Calculated properties

formula	space group	system	functional	remark	result
sapphire (Al2O3)	-	H_i–Mg_Al pair, charge +2, spin 1, about C1 symmetry, nucleus: O with 4 Al at 1.88 to 2.03 Å, 4.47 Å from the atom with the most spin	PBEsol on HSE06 geometries	-	a_iso(¹⁷O) -7.44 MHz; ¹⁷O anisotropic HFCC A_aniso (A∥ = A_iso + 2A_aniso) -15.1 MHz; oxygen-17 quadrupole coupling constant (QCC) -1.41 MHz; net spin within the atom's Voronoi cell 0.187 electrons
monoclinic HfO2	#14	Mn_Hf defect, charge +1, spin 2, about C1 symmetry, nucleus: O with 1 Mn at 1.84 Å and 2 Hf at 2.09 to 2.15 Å, 1.84 Å from the atom with the most spin	hybrid DFT (HSE06)	the ground state is unsure	a_iso(¹⁷O) 0.87 MHz; ¹⁷O anisotropic HFCC A_aniso (A∥ = A_iso + 2A_aniso) 3.71 MHz; oxygen-17 quadrupole coupling constant (QCC) -5.02 MHz; electric field gradient asymmetry parameter 0.31; net spin within the atom's Voronoi cell 0.016 electrons; site-projected net spin of s character (PAW sphere) -0.001 electrons
low quartz (SiO2)	-	Sn_Si–N_O pair, charge 0, spin 1/2, about C1 symmetry, nucleus: O with 2 Si at 1.60 Å, 2.64 Å from the atom with the most spin	DD-PBE0 on HSE06 geometries	-	a_iso(¹⁷O) -3.37 MHz; ¹⁷O anisotropic HFCC A_aniso (A∥ = A_iso + 2A_aniso) -1.27 MHz; oxygen-17 quadrupole coupling constant (QCC) -5.26 MHz; net spin within the atom's Voronoi cell 0.005 electrons
monoclinic ZrO2	-	As_O defect, charge 0, spin 1/2, on the O site with 3 Zr at a mean 2.09 Å, about C1 symmetry, nucleus: O with 4 Zr at 2.14 to 2.36 Å, 3.02 Å from the atom with the most spin	r²SCAN on HSE06 geometries	this charge is never the stable one; in a test radical the isotropic part was over 25% off the all-electron value	a_iso(¹⁷O) -16.0 MHz; ¹⁷O anisotropic HFCC A_aniso (A∥ = A_iso + 2A_aniso) -3.40 MHz
InGaZnO4	#10	P_O defect, Ga and Zn ordered in rows, charge +2, spin 1/2, on the O site with 2 Ga and 2 Zn at a mean 2.03 Å, about C1 symmetry, nucleus: O with 1 Ga at 1.97 Å and 3 In at 2.18 to 2.38 Å, 2.73 Å from the atom with the most spin	DD-PBE0 on HSE06 geometries	this charge is never the stable one	a_iso(¹⁷O) -13.9 MHz; ¹⁷O anisotropic HFCC A_aniso (A∥ = A_iso + 2A_aniso) -8.25 MHz; oxygen-17 quadrupole coupling constant (QCC) -1.79 MHz; net spin within the atom's Voronoi cell 0.048 electrons
HfZrO4	Pc	Fe on Hf's site, polar orthorhombic phase, Hf and Zr in alternate (001) planes, charge 0, spin 3, about C1 symmetry, nucleus: O with 2 Zr at 2.02 to 2.15 Å and 1 Fe at 2.03 Å, 2.03 Å from the atom with the most spin	r²SCAN on HSE06 geometries	a lower, rearranged state exists; in a test radical the isotropic part was over 25% off the all-electron value	a_iso(¹⁷O) -11.5 MHz; ¹⁷O anisotropic HFCC A_aniso (A∥ = A_iso + 2A_aniso) -2.68 MHz